Calculated properties

When an O atom (in C3H6O; bonded to C, and to Si of the surface) of reacted acetone (turned into C4H9O (with CH3 from the slab, on Si)) on (101) surface of α-cristobalite SiO2 bearing 2.4 trimethylsiloxy and 2.4 OH groups per square nanometer (at a coverage of 0.61/nm²) is calculated with r²SCAN ΔSCF on r²SCAN+rVV10 geometries (remark: its lab check passed, but had no case like this; one of several forms of this termination; other products may be lower), the oxygen 1s ionisation energy referred to the adsorbate-free surface's vacuum level after calibration against a single measured line is 536.27 eV, the ΔE_B(O 1s) relative to the substrate line is -0.99 eV, the ΔBE_initial(O 1s) vs. substrate peak is -0.76 eV and the O 1s XPS shift due to final-state effects, measured from the substrate's own peak is -0.23 eV. We ran PBEsol ΔSCF on r²SCAN+rVV10 geometries on a surface O atom (bonded to Al, and to C of the adsorbate; accepting an H bond from O; 0.7 Å below the adsorbate-free surface's top heavy atom) beside reacted MeCHO (bonded to the surface, from which H2O came loose) on amorphous Al2O3 surface at a coverage of 7.2 OH per nm² (at a coverage of 0.90/nm²) (remark: one small patch, and a learned potential made the glass; the surface is metastable, as it has a lower form; other products may be lower) and found that its oxygen 1s ionisation energy referred to the adsorbate-free surface's vacuum level after calibration against a single measured line is 536.52 eV and its ΔE_B(O 1s) relative to the substrate line is 0.47 eV. We ran r²SCAN ΔSCF on r²SCAN+rVV10 geometries on an O atom (bonded to C and Hf) of gaseous methoxo(methyl)bis(methylcyclopentadienyl)hafnium (Hf(MeCp)2Me(OMe)) (free gas-phase molecule) (remark: its lab check passed, but lacked some of these elements) and found that its binding energy E_b of the oxygen 1s level with respect to the vacuum level on a scale anchored to one measured peak is 536.44 eV, its ΔBE(O 1s) vs. gas-phase H2O (reference O bonded to 2 H) is -3.46 eV, its initial-state component of the O 1s binding energy shift with respect to O coordinated by 2 H atoms in gaseous H2O is -0.83 eV and its final-state effect on the O 1s core-electron binding energy shift from O bonded to 2 H in gaseous H2O is -2.63 eV. When a surface O atom (bonded to H and 2 Hf; 0.3 Å below the adsorbate-free surface's top heavy atom) beside the adsorbed product of the step O-H* + Hf(OtBu)4 → O-Hf(OtBu)3* + tBuOH on hydroxylated monoclinic HfO2(-111), with 2.3 terminal OH and 2.3 bridging OH per nm² (coverage 0.76 per nm²) is calculated with HSE06 ΔSCF on r²SCAN+rVV10 geometries (remark: its lab check passed, but had no case like this; the product may have lower forms), the oxygen 1s ionisation energy referred to the adsorbate-free surface's vacuum level after calibration against a single measured line is 536.24 eV and the ΔE_B(O 1s) relative to the substrate line is 1.05 eV. We ran PBEsol ΔSCF on r²SCAN geometries on an O atom (bonded to 2 Hf at 2.00 to 2.03 Å and 1 Ti at 2.15 Å; 2.9 Å from the defect's centre; 2.1 Å into the monoclinic HfO2(001) from the electrode's outer plane) at interstitial N (0.4 Å outside the electrode's outer plane) in a stack of monoclinic-phase HfO2(001) capacitor with Ti3AlC(001) electrodes (remark: atoms' shifts narrowly missed their lab check; one small model of the interface; the stack's own moments are left out; the oxide's binding energies are probably too high) and found that its O 1s XPS peak position in binding energy (E_F = 0, calibrated to one measured peak) is 531.00 eV. When a surface O atom (bonded to 3 Zr, and to Hf of the adsorbate; 1.1 Å below the adsorbate-free surface's top heavy atom) beside the adsorbed product of the step O-H* + HfCl4 → O-HfCl3* + HCl on hydroxylated m-ZrO2(-111) at a bridging OH coverage of 4.5 nm⁻² (at a coverage of 0.75/nm²) is calculated with HSE06 ΔSCF on r²SCAN+rVV10 geometries (remark: its lab check passed, but had no case like this; the product may have lower forms), the oxygen 1s ionisation energy referred to the adsorbate-free surface's vacuum level after calibration against a single measured line is 534.48 eV and the ΔE_B(O 1s) relative to the substrate line is -0.16 eV. When a surface O atom (bonded to Ir, and to B of the adsorbate; 0.8 Å above the adsorbate-free surface's top heavy atom) beside intact adsorbed BCl3 on Ir(111)-(2×2)-O (θ = 1/4, fcc sites) (at a coverage of 0.98/nm²) is calculated with RPBE ΔSCF on r²SCAN+rVV10 geometries (remark: its lab check passed, but had no case like this; partly dissociated, with a bond stretched by over 18%; a bond of the surface opens), the BE(O 1s) relative to the Fermi edge with single-line experimental calibration is 529.60 eV. When a surface O atom (bonded to 3 Ru, and to Ti of the adsorbate; 0.4 Å above the adsorbate-free surface's top heavy atom; one of 2 alike) beside the adsorbed product of the step TiCl4 → TiCl3* + Cl* on Ru(0001)-p(2×2)-O (θ = 1/4, hcp sites) (at a coverage of 0.99/nm²) is calculated with r²SCAN ΔSCF on r²SCAN+rVV10 geometries (remark: its lab check passed, but had no case like this; the product may have lower forms), the BE(O 1s) relative to the Fermi edge with single-line experimental calibration is 530.20 eV. We ran PBEsol ΔSCF on r²SCAN+rVV10 geometries on a surface O atom (bonded to 2 In, and to Hf of the adsorbate; 0.3 Å below the adsorbate-free surface's top heavy atom) beside the adsorbed product of the step O-H* + HfCl4 → O-HfCl3* + HCl on hydroxylated bixbyite In2O3(111), with 3.4 bridging OH per nm² (coverage 0.56 per nm²) (remark: its lab check passed, but had no case like this; the product may have lower forms) and found that its oxygen 1s ionisation energy referred to the adsorbate-free surface's vacuum level after calibration against a single measured line is 534.84 eV and its ΔE_B(O 1s) relative to the substrate line is 0.78 eV. When an O atom (in C10H14CuO4; bonded to C and Cu, and to Mo of the surface) of the adsorbed product of the step Cu(acac)2 → Cu(acac)* + acac* on clean Mo(110) (at a coverage of 0.89/nm²) is calculated with r²SCAN ΔSCF on r²SCAN+rVV10 geometries (remark: its lab check passed, but had no case like this; the product may have lower forms), the BE(O 1s) relative to the Fermi edge with single-line experimental calibration is 531.32 eV. We ran PBEsol ΔSCF on r²SCAN+rVV10 geometries on a surface O atom (bonded to 3 Zn, and to Ga of the adsorbate; level with the adsorbate-free surface's top heavy atom) beside the adsorbed product of the step O-H* + GaMe3 → O-GaMe2* + CH4 on hydroxylated wz-ZnO(0001) (5.6 μ-OH nm⁻²) (at a coverage of 0.92/nm²) (remark: its lab check passed, but had no case like this; the slab has an unscreened polarization field; the slab's own field lowers the top's lines by roughly 0.2 eV against the substrate's; the product may have lower forms) and found that its oxygen 1s ionisation energy referred to the adsorbate-free surface's vacuum level after calibration against a single measured line is 532.81 eV and its ΔE_B(O 1s) relative to the substrate line is -0.71 eV.